Calculated properties

CF/anatase TiO₂(101) adsorption system with a bare substrate, coverage 0.86 per nm², reacted: split into CO (with O from the surface, on Ti) and F (on Ti), 1 C-F bond opened
functional: RPBE-D3//r²SCAN+rVV10
remark: not checked against measurements; electrons probably enter the slab's conduction band, so it's sensitive to the cell and method; other products may be lower
reactive adsorption energy E_ads vs. gas-phase adsorbate (more negative = stronger binding): -4.25 eV

4H-SiC in P63mc, Ga on Si's site next to Ga on Si's site, 4H polytype, charge -1, spin 1/2, on the hexagonal site of Si and the hexagonal site of Si, about Cs symmetry, nucleus: Ga with 4 C at 1.98 to 2.03 Å, part of the defect, 2.01 Å from the atom with the most spin, mean of 2 alike
functional: DD-PBE0 on HSE06 geometries
remark: the isotropic part lacks core polarization
⁶⁹Ga isotropic hyperfine coupling: -98.9 MHz
anisotropic part (A∥ − a_iso)/2 of the ⁶⁹Ga hyperfine interaction: 22.7 MHz

the reaction H2O* → OH* + H* on Si-terminated IrSi(011) (axes b < a < c) precovered with 15.3 Si per nm², 1.57 nm² cell
functional: rev-vdW-DF2
remark: not checked against measurements; the surface itself rearranges; the layer is metastable
energy change of the surface reaction, each species adsorbed on its own: -1.80 eV

tin on the Ru sublattice at the Σ3 (112)[11̄0] symmetric tilt grain boundary in RuAl with the CsCl structure, 1.15 solute atoms per nm²
functional: DFT-r2SCAN
remark: not checked against measurements
ΔE_seg, most stable site, referenced to the like site in bulk RuAl (negative for binding): -0.50 eV

interstitially incorporated Ir in amorphous Hf₂Si₂O₅N₂, charge 0, mean over cells' lowest sites
functional: PBEsol on r²SCAN geometries
remark: not checked against measurements; a learned potential made the glass
dissolution energy relative to bulk Ir: 3.00 eV
solution energy with a gas-phase Ir atom as reference: -5.37 eV

BH₃ on F/Ir(211) at an F precoverage of 14.6 atoms/nm², 1.09 nm² cell
functional: rev-vdW-DF2
remark: this method missed its lab check on clean surfaces; the layer rearranges into a higher form than its reference, and a lower one may exist; an adsorbed state may be short-lived; the layer has a lower arrangement that the search missed
adsorption energy penalty vs. the clean surface (positive = weaker binding): 0.74 eV

acetic acid adsorbed on GaAs(100)-(2×2), ending in As-S pairs, coverage 0.78 per nm², intact
functional: r²SCAN+rVV10
adsorbate net charge from Bader analysis: -0.04 e
VL shift upon adsorption: -0.40 eV

gas-phase formation of Ta(CH₃O)₂(NH₂)₃ and CH₃OH from Ta(CH₃O)₃(NH₂)₂ and NH₃ by protonolysis
functional: ωB97M-V//ωB97X-D3(BJ)
κ_Eckart (highest TS, 100 °C): 1
κ_Eckart (highest TS, 200 °C): 1
κ_Eckart (highest TS, 300 °C): 1
κ_Eckart (highest TS, 400 °C): 1

V2AlC in P63/mmc, Ca on V's site
functional: optB86b-vdW on r²SCAN geometries
remark: not checked against measurements
Ca impurity formation energy, referenced to bulk Ca and bulk V: 3.24 eV

gaseous HfCl4(py), name: tetrachloro(pyridine)hafnium
functional: binary-encounter-Bethe (BEB) theory on G0W0 levels//ωB97X-D3(BJ)
remark: not checked against measurements
electron-impact TICS at 100 eV: 29.6 Å²
electron-impact TICS at 200 eV: 23.1 Å²
electron-impact TICS at 500 eV: 13.4 Å²
electron-impact TICS at 1000 eV: 8.08 Å²

a-InZnO (In:Zn = 1:3), O atom (neighbours Zn at 1.92 Å (which has 4 O), Zn at 1.94 Å (4 O), In at 2.08 Å (5 O), Zn at 2.08 Å (4 O); 2.96 Å from the defect) at an O vacancy holding one H (charge +1; as H on metal; the missing O was bonded to 1 In and 3 Zn; nearest metals Zn at 1.8 Å, In at 2.1 Å, Zn at 2.5 Å, Zn at 2.6 Å and Zn at 2.9 Å)
functional: DFT-r2SCAN
remark: such values missed their lab check; a learned potential made the glass
¹⁷O quadrupolar coupling constant C_Q: -3.10 MHz
EFG asymmetry parameter η: 0.32

β-Si3N4(0001) with 6.0 NH2 and 6.0 NH per nm², band of the umbrella of CH3 bonded to O (2 modes per cell) at the reacting site after the step N-H* + SiPh(OMe)3 → N-SiPh(OMe)2* + MeOH, 1.5 nm² cell
functional: r²SCAN+rVV10
remark: such values missed their lab check in r2SCAN+rVV10; the product may have lower forms
ω_harm (intensity-weighted mean): 1465 1/cm
harmonic band position after H → D exchange: 1114 1/cm

Cu substituting for Ti at the Σ13 (510)[001] symmetric tilt grain boundary in rock-salt TiN, one solute atom per 0.91 nm²
functional: DFT-PBEsol
remark: not checked against measurements
Rice-Wang embrittlement energy per solute atom, signed negative for embrittlers and positive for cohesion enhancers, solute at its lowest-energy site on either fracture surface: -0.68 eV

amorphous In-Ga-Zn oxide (In:Ga:Zn = 3:1:1), In atom (bonded to 5 O; 2.90 Å from the defect) at interstitial H (charge -1; as a hydroxyl; nearest metals Zn at 2.6 Å, In at 2.9 Å, In at 2.9 Å, Ga at 3.0 Å and In at 3.1 Å)
functional: HSE06 on r²SCAN geometries
remark: such values missed their lab check, which had only other elements; a learned potential made the glass; it may ionize in a larger cell; metals trap two of the electrons, and in HSE06 such forms are almost never as stable as charge +1
¹¹⁵In quadrupolar coupling constant C_Q: 246 MHz

reaction MoH2Cp2* → MoHCp2* + H* on Mo(110)
functional: r²SCAN+rVV10//rev-vdW-DF2
remark: this method puts whole depositions too far uphill; an adsorbate's ring lies on the surface, and has nearly left its metal
energy change of the surface reaction, each species adsorbed on its own: -0.22 eV

amorphous Ga₂O₃ with one O atom replaced by Cl, at an O site originally bonded to Ga at 1.86 Å, Ga at 1.86 Å, Ga at 1.91 Å
functional: HISS
remark: a learned potential made the glass; not checked against measurements; one site in one model
Fermi level, counted upwards from the conduction band minimum, at which the ion takes two electrons and parts into a neutral O vacancy and a distant ion (charge +1): -0.96 eV